Compound & Symmetry & System & Functional & Remark & Result \\
\hline
ordered ZrPtSn$_{0.5}$Si$_{0.5}$ & R3m, no. 160 & - & WC & doubtful: it includes the strain energy of another functional's geometry & heat of formation -1.02 eV/atom \\
tantalum phosphide & I4$_{1}$md, no. 109 & ε_[001] = -3.6%, uniaxial & HISS+SOC & - & ΔE vs. the undeformed cell 16.15 meV atom⁻¹; tension-positive uniaxial stress -9.433 GPa \\